Computed values

compound; space group; system; method; remark; result
ScAuGa; P-6m2; -; AM05; -; "reflectance at 589 nm 49.05 %; n at 589 nm 2.648; k at 589 nm 2.735; n at 193 nm 1.234; k at 193 nm 2.211"
VMo2Se4Te2; P3m1; -; r2SCAN+rVV10; -; ΔHf -0.60 eV atom⁻¹
ZnNiN; P4/mmm; -; PBEsol+DMFT; -; "maximum PM-phase persistent d-shell moment 0.197 Bohr magnetons; largest instantaneous d-shell magnetic moment 1.015 Bohr magnetons; effective mass enhancement 1.572"
KRb5Cu2Br4; C2/m; constrained to the KRb5Au2Br4 lattice; LDA; -; electron effective mass m* 0.64 m₀
Ti2Al3Ru3; R-3m; -; LDA; doubtful: it includes the strain energy of another functional's geometry; ΔHf -0.41 eV atom⁻¹
YIn3N4; Pm-3m; -; r²SCAN; doubtful: the gap is so narrow that the bands may be crossed or inverted; theoretical bandgap energy 0.05 eV
TiTa2SiC4; R3m; -; SevenNet-l3i5 (machine-learned potential); -; atomic volume 10.3 Å3/atom
Ni2Ag3; I4/mmm; -; GGA-PBEsol; -; "longitudinal sound velocity vl (polycrystalline) 4.377 km/s; polycrystalline transverse sound velocity 1.988 km/s; Debye temperature from elastic constants 275.9 K"
Ta3Ti3In2; I4mm; -; MACE-MPA-0 (machine-learned potential); -; bulk modulus B0 133 GPa
C14N2H6SeS; P1; at 4.5 GPa; rVV10; without LO-TO splitting; top zone-centre optical mode 3209 cm^-1
Al2SbAs; P-6m2; -; HSE06; -; electronic density of states near the Fermi level (within about 0.4 eV) 0.258 states/eV per atom
Co2AgGe4; R-3m; -; r²SCAN; -; "elastic stiffness coefficient c33 227.1 GPa; elastic stiffness coefficient c44 32.87 GPa; polycrystalline Poisson's ratio ν (Hill average) 0.334; longitudinal sound velocity vl (polycrystalline) 4.659 km/s; polycrystalline transverse sound velocity 2.327 km/s; Debye temperature from elastic constants 311.0 K"
Ba2Cu2CoO2Se2; I4/mmm; -; AM05; -; magnetization M 0.24 Bohr magnetons per atom
NiGa2S4; C2/m; -4.5% isotropic strain within the (001) plane; rev-vdW-DF2; -; atomic volume 18.2 Å3/atom
La4Ti3O12; R-3; under 12 GPa; HSE06+BSE; doubtful; "ground-state direct-exciton binding energy 0.333 eV; index of refraction n at a wavelength of 589 nm accounting for electron-hole attraction 2.432"
MgCdS2; Pmn21; -; GGA-PBEsol; -; atomic volume 23.6 Å3/atom
Au4Mg3; Immm; -; GGA-PBEsol; -; electronic density of states near the Fermi level (within about 0.2 eV) 0.279 states/eV per atom
Sc3Au2Zn; P4/mmm; -; GGA-PBEsol; -; bulk modulus B0 104 GPa
Ru2CuNiAl4; P4mm; -; TM; -; electronic density of states near the Fermi level (within about 0.2 eV) 0.541 states/eV per atom
Fe3Si4; C2/m; AFM, alternating (010) planes; r²SCAN; -; "electronic density of states near the Fermi level (within about 0.4 eV) 0.611 states/eV per atom; largest local spin magnetic moment μ_spin 1.823 Bohr magnetons; relative energy vs. the run started from ferromagnetic order 108.9 meV per Fe atom"
Hg4STe3; P-43m; +1.5% biaxial strain in the (001) plane; SevenNet-l3i5+D3(BJ) (machine-learned potential); -; atomic volume 33.0 Å3/atom
KNaLiAu3P2; R3m; -; r²SCAN; -; ΔHf -0.50 eV atom⁻¹
FeCo4Pt; F-43m; -; WC; -; "electronic density of states near the Fermi level (within about 0.2 eV) 1.317 states/eV per atom; degree of spin polarisation around EF -78.85 %; largest local spin magnetic moment μ_spin 2.858 Bohr magnetons"
LaCoGa6; P4/mmm; -; BEEF-vdW; -; atomic volume 18.7 Å3/atom
MnIrCuZn; F-43m; -; GGA-PBEsol; not the ground state; "density ρ 11.98 g/cm^3; mean nearest-neighbor separation 2.568 Å; cell parameter a 5.930 Å; mean bond length between the Mn site and its 8 nearest neighbours 2.568 Å"
GaSb2Se; R3m; -; GGA-PBEsol; -; ΔHf -0.15 eV atom⁻¹
Zr2SnP; P63/mmc; -; r²SCAN; -; "density ρ 6.480 g/cm^3; mean nearest-neighbor separation 2.688 Å; cell parameter a 3.701 Å; c lattice constant 14.35 Å; mean bond length between the Sn site and its 6 nearest neighbours 3.034 Å"
Pr2O2S; P-3m1; -; HSE06; -; largest local spin magnetic moment μ_spin 1.892 Bohr magnetons
Cd2SnSe3; P-3m1; -; r²SCAN; -; "density ρ 6.573 g/cm^3; mean nearest-neighbor separation 2.883 Å; cell parameter a 4.112 Å; c lattice constant 10.01 Å; mean bond length between the Se site and its 6 nearest neighbours 2.903 Å"
Sr2TeSe; P4/mmm; -; AM05; -; atomic volume 30.4 Å3/atom
MgCdSe2; P-4m2; -; r²SCAN; -; "polycrystalline shear modulus in the Voigt-Reuss-Hill approximation 16.33 GPa; polycrystalline Young's modulus (Hill) 44.21 GPa; elastic stiffness coefficient c11 77.95 GPa; elastic stiffness coefficient c12 30.13 GPa; elastic stiffness coefficient c13 44.11 GPa"
Ba4AsCl5; Immm; -; DD-r2SCANH; -; theoretical smallest valence-to-conduction band gap at the same k-point 3.118 eV